formula & symmetry & case & theory & result \\
\hline
FeRu3Ga2 & P4/mmm & 99Ru Mössbauer spectrum & DFT (r2SCAN) & average isomer shift relative to Ru metal -0.43 mm/s \\
Sr2Ge3O8 & C2/m & - & DFT (r2SCAN) & effective mass of electrons along the crystallographic b axis 0.32 m_0; me* (9° from [001]) 0.39 m_0; electron effective mass m* along a direction tilted 9° from the reciprocal axis a* 0.48 m_0 \\
calcium scandium hafnium arsenide (Ca3ScHf2As6) & C2/m & - & DFT (r2SCAN) & N(EF) including spin-orbit coupling 0.21 per eV per atom \\
Gd2Ge2O7 & P-1 & - & DFT (r2SCAN) & Gd 5d PDOS per atom integrated over occupied states 1.1; band center ε_5d − E_VBM of occupied Gd states -2.75 eV; Gd 4f PDOS per atom integrated over occupied states 7.1; band center ε_4f − E_VBM of occupied Gd states -2.37 eV; Ge 4s PDOS per atom integrated over occupied states 0.5; band center ε_4s − E_VBM of occupied Ge states -6.90 eV \\